Na4OsO5 [I4] by DFT (r2SCAN) → in-plane (ab) hole effective mass 3.7 m0, effective mass of holes in the c direction 15 m0
rhombohedral Sr₂Hf₇O₁₆ [R-3] by DFT (r2SCAN) → in-plane (ab) hole effective mass 2.8 m0, effective mass of holes in the c direction 28 m0
monoclinic LiSr₂B₅O₁₀ [P2₁/m] by DFT (r2SCAN) → hole mass 4° off [101] 2.9 m0, hole eff. mass (b direction) 5.0 m0, hole mass 18° off [10−1] 28 m0
orthorhombic La₂SnO₅ [Pbam] by DFT (r2SCAN) → effective hole mass parallel to a 1.3 m0, effective mass of holes in the c direction 3.2 m0, hole eff. mass (b direction) 4.6 m0
monoclinic NiSb(PO₄)₂ [P2₁/m] by r2SCAN+U → hole eff. mass (b direction) 1.5 m0, hole effective mass at 2 degrees from the direction perpendicular to the bc plane 5.1 m0
Ba2TiOF6 [Cc] by DFT (r2SCAN) → effective mass of holes in the c direction 0.66 m0
monoclinic CsBiMgSe₃ [P2₁/m] by r2SCAN+rVV10 → hole eff. mass (b direction) 0.48 m0, hole mass 9° off the a-axis 1.7 m0, mh at 9° to the (001) plane normal 9.9 m0
trigonal RbGaSiO₄ [P31c] by DFT (r2SCAN) → in-plane (ab) hole effective mass 7.9 m0, effective mass of holes in the c direction 1.7 m0
Dion–Jacobson layered perovskite CsBa₂Nb₃O₁₀ by DFT (r2SCAN) → in-plane (ab) hole effective mass 1.3 m0
LiSrTa2O6(OH) [Ama2] by DFT (r2SCAN) → effective hole mass parallel to a 1.3 m0, hole eff. mass (b direction) 1.6 m0, effective mass of holes in the c direction 21 m0
triclinic C₁₃H₁₄FeO₅ [P-1] by r2SCAN+rVV10 → hole mass 6° off the a-axis 7.4 m0, hole mass 12° off [1−11] 21 m0
rhombohedral Cs₂NaAu₃F₁₂ [R-3] by DFT (r2SCAN) → in-plane (ab) hole effective mass 4.7 m0, effective mass of holes in the c direction 28 m0
monoclinic Tl₃ErTm₂Te₆ [C2/m] by r2SCAN+rVV10 → mh* (⊥ ab plane) 0.15 m0, effective hole mass parallel to a 0.28 m0, hole eff. mass (b direction) 0.28 m0
monoclinic KThF₅ [C2/c] by DFT (r2SCAN) → effective mass of holes in the c direction 4.4 m0, hole eff. mass (b direction) 8.3 m0, effective mass of holes normal to the (100) plane 17 m0
rhombohedral BiCuP₂Se₆ [R-3] by r2SCAN+rVV10 → in-plane (ab) hole effective mass 1.2 m0, effective mass of holes in the c direction 1.5 m0
Lu(SeO3)Cl [Pnma] by DFT (r2SCAN) → effective hole mass parallel to a 2.2 m0, effective mass of holes in the c direction 3.0 m0, hole eff. mass (b direction) 7.8 m0
monoclinic Na₃Sc₂TiS₆ [C2/m] by DFT (r2SCAN) → hole eff. mass (b direction) 27 m0, mh at 3° to the (001) plane normal 31 m0, hole mass 3° off the a-axis 35 m0
monoclinic K₂PrErSe₄ [P2/m] by r2SCAN+rVV10 → effective hole mass parallel to a 0.53 m0, hole eff. mass (b direction) 0.54 m0, mh* (⊥ ab plane) 2.8 m0
MgCdS2 [I-42d] by DFT (r2SCAN) → in-plane (ab) hole effective mass 1.3 m0, effective mass of holes in the c direction 1.3 m0
trigonal TmCrTeO₆ [P-31c] by r2SCAN+U → in-plane (ab) hole effective mass 3.9 m0, effective mass of holes in the c direction 5.3 m0
orthorhombic Sr₂PbS₃ [Immm] by r2SCAN+rVV10 → hole eff. mass (b direction) 0.19 m0, effective mass of holes in the c direction 2.8 m0, effective hole mass parallel to a 6.4 m0
orthorhombic LiMoO₂(AsO₄) [Pna2₁] by DFT (r2SCAN) → hole eff. mass (b direction) 2.5 m0, effective hole mass parallel to a 6.7 m0, effective mass of holes in the c direction 7.9 m0
Ho(OH)3 [P63/m] by DFT (r2SCAN) → in-plane (ab) hole effective mass 2.3 m0, effective mass of holes in the c direction 0.65 m0
triclinic C₁₆H₁₃ClO₃ [P-1] by r2SCAN+rVV10 → effective hole mass parallel to a 2.9 m0, hole eff. mass (5° from c) 48 m0